Simulation summary

At the optB88-vdW//rev-vdW-DF2 level, AlH(acac)/Mo(110) (acac: acetylacetonate) (remark: the same calculation in rev-vdW-DF2 missed its lab check; some starts fell apart, so it may be short-lived) shows a ΔE_form (ref. Al(s), CH₄(g), H₂O(g), H₂(g)) of 0.92 eV.

According to r2SCAN+rVV10//rev-vdW-DF2, CH3C(CH3)CH3 adsorbed on Ru(10-15) (remark: the same calculation in rev-vdW-DF2 missed its lab check) has an E_f (vs. CH₄(g), H₂(g)) of 1.59 eV.